Computed values

crystal	functional	remark	result
amorphous In₀.₈₈Si₀.₀₆Zn₀.₀₆Ox	r2SCAN	a learned potential made the glass	ε(0) 15.8
amorphous Ge₀.₄Se₀.₃₈Te₀.₂₂	r2SCAN	a learned potential made the glass	ε(0) 18.4
amorphous Ta₀.₅₂Si₀.₃₃Nb₀.₁₅O₂.₃₃	r2SCAN with HSE06's shift	a learned potential made the glass	computed E_Tauc 4.63 eV; index of refraction at 633 nm 1.906
amorphous Ga8In7Se85	r2SCAN+rVV10	a learned potential made the glass	density 4.552 g/cm³; Young's modulus 17.8 GPa; average bond length d_avg 2.455 Å; formation energy E_f -0.153 eV atom⁻¹
amorphous Si15S51Se34	r2SCAN with HSE06's shift	a learned potential made the glass	index of refraction at 1550 nm 2.094
amorphous In62Ge26Ga12 oxide	r2SCAN	a learned potential made the glass	ε(0) 13.2
amorphous Al₀.₅₅Si₀.₂₆P₀.₁₉O₁.₈₂	r2SCAN with HSE06's shift	a learned potential made the glass	computed E_Tauc 6.53 eV; index of refraction at 633 nm 1.559
amorphous aluminum lanthanum yttrium oxynitride (Al₀.₈₂La₀.₁Y₀.₀₈O₀.₈₇₉N₀.₄₁₄)	r2SCAN	a learned potential made the glass	ε(0) 12.0
amorphous La₀.₈Zr₀.₂Ox	r2SCAN	a learned potential made the glass	ε(0) 26.2
amorphous Ta93Te7 oxide	r2SCAN	a learned potential made the glass	ε(0) 18.6
amorphous Ga₀.₄₁Sn₀.₃₈Zn₀.₂₁O₁.₅₉	r2SCAN with HSE06's shift	a learned potential made the glass	index of refraction at 633 nm 1.998
amorphous Si₀.₇₅Al₀.₁₄Zn₀.₁₁O₁.₈₂	r2SCAN with HSE06's shift	a learned potential made the glass	computed E_Tauc 5.84 eV; index of refraction at 633 nm 1.524
amorphous Te₀.₅₄₅As₀.₂₄Ge₀.₁₁₅Sb₀.₁	a learned potential	-	density 5.431 g/cm³; number density (ρN) 30.27 atoms/nm³; mean coordination number 2.761
amorphous silicon calcium oxynitride (Si₀.₈₁Ca₀.₁₉O₁.₄₀₈N₀.₂₆₈)	r2SCAN	a learned potential made the glass	ε(0) 6.24
amorphous Al₀.₅₂Hf₀.₄₈O₁.₇₄	r2SCAN+rVV10	a learned potential made the glass	density 6.742 g/cm³; Young's modulus 160 GPa; mean cationic coordination number ⟨CN⟩ 5.51; average bond length d_avg 1.979 Å; formation energy E_f -3.48 eV atom⁻¹
amorphous Al₀.₆₇Si₀.₂₁B₀.₁₂O₁.₆	r2SCAN with HSE06's shift	a learned potential made the glass	computed E_Tauc 5.97 eV; index of refraction at 633 nm 1.619
amorphous Hf₀.₆₃Y₀.₂₃Al₀.₁₄O₁.₈₁	r2SCAN with HSE06's shift	a learned potential made the glass	computed E_Tauc 5.55 eV; index of refraction at 633 nm 2.028
amorphous Al₀.₄₃Si₀.₄La₀.₁₇O₁.₇	r2SCAN	a learned potential made the glass	computed band gap (tail states included) 4.38 eV
amorphous Al84Hf11Ba5 oxide	r2SCAN+rVV10	a learned potential made the glass	density 4.201 g/cm³; Young's modulus 141 GPa; mean cationic coordination number ⟨CN⟩ 4.99; average bond length d_avg 1.948 Å; formation energy E_f -3.29 eV atom⁻¹
amorphous Si16Te84	r2SCAN with HSE06's shift	a learned potential made the glass	index of refraction at 1550 nm 4.137
amorphous Ge22Se52Te26	r2SCAN+rVV10	a learned potential made the glass	density 4.661 g/cm³; Young's modulus 16.5 GPa; mean coordination number 2.48; average bond length d_avg 2.478 Å; formation energy E_f -0.0947 eV atom⁻¹
amorphous Ge22In16Te62	r2SCAN with HSE06's shift	a learned potential made the glass; this method failed a lab check: Tauc gap, between like materials	computed E_Tauc 0.598 eV
amorphous S₀.₇₈Ge₀.₂₂	r2SCAN+rVV10	a learned potential made the glass	density 2.386 g/cm³; Young's modulus 10.3 GPa; mean coordination number 2.44; average bond length d_avg 2.188 Å; formation energy E_f -0.164 eV atom⁻¹
amorphous Ti35Zr33La32 oxide	r2SCAN	a learned potential made the glass	ε(0) 25.1